WMoGe$_4$(010) (Cmmm), thickness t = 16.4 Å; GGA-PBEsol; E$_{surf}$: 1.79 J m-2
RbCdCrCl$_6$ (P312), Mn substitutional on Cr, 1 out of 6; r2SCAN+rVV10; energy of substitution: 0.72 eV
CoPt8 (I4/mmm), (110) surface, 5.8 Å film; GAM; density of states within about 0.2 eV of the Fermi energy: 1.506 states/eV per atom; spin polarization around the Fermi energy: -28.90 %; maximum atom-resolved spin moment: 2.250 Bohr magnetons
BaCaSb(100) (P4/nmm), thickness t = 12.3 Å; r2SCAN+SOC; density of states within about 0.2 eV of the Fermi energy: 0.985 states/eV per atom
Cs$_2$SnBrI$_3$(100) (Immm), thickness t = 11.5 Å; rMS-RPBEl; electron affinity χ: 3.08 eV
Cu5Sb, (010) film, about 8 Å thick; LDA (remark: doubtful); density of states within about 0.2 eV of the Fermi energy: 0.228 states/eV per atom
VW$_2$GeSi$_5$(010) (Fmm2), thickness t = 6.8 Å; PET-MAD-S 1.6 (machine-learned potential); E$_{surf}$: 2.35 J m-2
LaTaN$_2$O (Pbcm); SevenNet-l3i5 (machine-learned potential); lowest zone-center optical phonon frequency (negative if imaginary): -56.53 cm⁻¹
CaAgTaS4 (Cmcm), La substituting for Ca, 1 in 4; GGA-PBEsol; energy of substitution: 0.35 eV
TaPd$_5$Zn$_4$(110) (P4/mmm), thickness t = 4.0 Å; GGA-PBEsol; E$_{surf}$: 1.83 J m-2
Ga$_5$As$_3$Sb$_2$ (I$\bar{4}$m2), neutral Sb-site vacancy, 30-atom supercell, referenced to the pure elements; r²SCAN; formation enthalpy: 3.03 eV
YFeF6 (Fm-3m), (001) surface, 12.3 Å film; HISS; calculated band gap: 5.27 eV
TiMo$_3$S$_2$Te$_6$ (P3m1), neutral Mo on the Te site (site 4 of 6), 36 atoms per supercell; LDA; density of states within about 0.4 eV of the Fermi energy: 0.486 states/eV per atom
Sc$_6$Ru$_5$Ge (Immm); GGA-PBEsol; compression modulus: 147 GPa
LaLiIn5 (P4/mmm); optPBE-vdW; density of states within about 0.4 eV of the Fermi energy: 0.444 states/eV per atom
Cu$_3$Ge (P6$_3$/mmc), neutral interstitial N, supercell of 24 atoms, under copper-rich conditions; MS2 (remark: doubtful: it includes the strain energy of another functional's geometry); formation enthalpy: 2.59 eV